Simulation summary

Hf [#194], Ir diffusion by exchange with a vacancy, replacing hafnium, with a hafnium-site vacancy as its partner; RPBE on r²SCAN geometries (remark: not checked against measurements); migration barrier within the (001) plane 0.87 eV; E_m (3D), upper bound 1.06 eV; E_saddle,max (solute hops) − E_min (solute–vacancy pair) 0.87 eV; impurity–vacancy binding energy (positive if attractive) 0.18 eV
Pt(111) surface reaction Cp → cyclo[CCHCHCHCH] + H (all species adsorbed); RPBE//rev-vdW-DF2 (remark: not checked against measurements); Δ_rE for separately adsorbed species 0.88 eV